Task: estimate the DFT (r2SCAN) result for the WMn5Al2 (113) surface (P4/mmm).
Answer: surface energy 1.92 J/m2

Task: estimate the r2SCAN+rVV10 result for the BNO4 (201) surface (Cc) (remark: perhaps lowered by a distortion).
Answer: surface energy 0.42 J/m2

Task: estimate the r2SCAN+rVV10 result for the InSe (12-30) surface (R-3) (remark: may be polar).
Answer: surface energy 0.43 J/m2

Task: estimate the DFT (r2SCAN) result for the Sr3As2 (10-14) surface (R-3c).
Answer: surface energy 0.65 J/m2

Q: What does DFT (r2SCAN) give for the Al2SiO5 (10-1) surface (C2/m)?
A: The surface energy is 0.82 J/m2.

Task: estimate the DFT (r2SCAN) result for the NaFeCr4S8 (010) surface (Cm).
Answer: surface energy 0.74 J/m2

Task: estimate the r2SCAN+rVV10 result for the La5Th8PuAm (0001) surface (P3m1).
Answer: surface energy 0.89 J/m2

Task: estimate the DFT (r2SCAN) result for the TaRe4C5 (010) surface (Amm2).
Answer: surface energy 3.36 J/m2

Task: estimate the DFT (r2SCAN) result for the BaNi6Cr6GeO18 (10-10) surface (R-3).
Answer: surface energy 1.74 J/m2

Task: estimate the DFT (r2SCAN) result for the Ni9Ge (100) surface (P4/m).
Answer: surface energy 2.19 J/m2

Task: estimate the r2SCAN+U result for the BaTmCuFeO5 (101) surface (P4mm) (remark: may be polar).
Answer: surface energy 1.44 J/m2

Q: What does r2SCAN+rVV10 give for the (112) surface of Cs2Te (I-42d)?
A: The surface energy is 0.19 J/m2.

Q: What does DFT (r2SCAN) give for the V5O6 (11-4) surface (P-1)?
A: The surface energy is 1.33 J/m2.

Q: What does DFT (r2SCAN) give for the D03-ordered Fe3Al (311) surface?
A: The surface energy is 2.21 J/m2.

Q: What does DFT (r2SCAN) give for the Ni3AlH (221) surface (Pm-3m) (nonmagnetic calculation)?
A: The surface energy is 2.25 J/m2.

Q: What does DFT (r2SCAN) give for the Ta6Re4Au (001) surface (I4/mmm)?
A: The surface energy is 2.04 J/m2.